monoclinic zirconium dioxide (P21/c), chlorine-germanium pair (Cl_O–Ge_Zr), in its lowest form at each charge by DFT-HSE06 (remark: not checked against measurements) → formation energy change ΔE_form at the VBM for defect charge +1 and a -1.5% hydrostatic change in cell volume 114 meV, formation energy change ΔE_form at the VBM for defect charge +1 and a +1.5% hydrostatic change in cell volume -148 meV, change in defect formation energy at +2% biaxial strain in the (001) plane for charge state +1, with the Fermi level at the VBM 7 meV, change in defect formation energy at -1% strain under uniaxial stress along [100], charge state +1, Fermi level at the VBM -11 meV, change in defect formation energy at +1% strain under uniaxial stress along [100], charge state +1, Fermi level at the VBM 9 meV
N dangling bond (two Si back-bonds) carrying added H in the interface region of Si3N4 on polar GaN, 2.7 Å into the amorphous Si3N4 from interface 1, the Ga face, (0001), of GaN against Si3N4 by HISS (remark: one site in one model; a lower structure may be missing; a form with H as a separate proton is probably lower; not checked against measurements) → binding energy (BE) relative to gas-phase atomic H (E_F − E_VBM = 0 in GaN, positive means bound) 4.01 eV